GGA-PBEsol predicts that Al1 Ce1 [Cmcm] (remark: doubtful) has a mean distance from the Al site to its 2 nearest neighbours of 2.640 Å.